DFT results

| crystal | functional | remark | result |
|---|---|---|---|
| Ag (111)/CaWO4 (001) (scheelite type) | r2SCAN+rVV10 with HSE06 band edges | - | n-type Schottky barrier 1.09 eV |
| Ba contact to InGaAs2 (001) | r2SCAN with HSE06 band edges | this method failed a lab check: a barrier's change between two contacts on one III–V crystal; this method failed a lab check: a barrier's change between two nitrides or other such compounds on Si or Ge | n-type Schottky barrier -0.0609 eV; p-type Schottky barrier 0.580 eV |
| MoSi2 (110) contact on MgTiO3 (0001) | r2SCAN+rVV10 with HSE06 band edges | this method failed a lab check: a barrier's change between two metals on one substrate | n-type Schottky barrier 1.71 eV; p-type Schottky barrier 3.55 eV |
| TiN (110)/ZrS3 monolayer contact | r2SCAN+rVV10 with HSE06 band edges | the sheet didn't stay whole; this method failed a lab check: a barrier's change between two contacts, against spectra | n-type Schottky barrier 0.332 eV; p-type Schottky barrier 1.69 eV |
| In in Cu | DFT (r2SCAN) | - | sensitivity of stacking-fault energy to solute concentration -5.08 mJ/m² per at.%; pure-metal stacking-fault energy 51.1 mJ/m²; lattice volume expansion per solute atom 9.81 Å^3 |
| ErAs (100)/ScN (100) | r2SCAN+rVV10 | this method failed a lab check: work of separation | work of separation 0.749 J/m² |
| Fm-3m TaC(100) on R-3c AlF3(01-12) | r2SCAN+rVV10 with HSE06 band edges | this method failed a lab check: a barrier's change between two metals on one substrate | n-type Schottky barrier 1.31 eV; p-type Schottky barrier 9.43 eV |
| I4/mmm TiAl3(101) on F-43m NbFeSb(110), fit 2 | r2SCAN+rVV10 | this method failed a lab check: work of separation | work of separation 3.12 J/m² |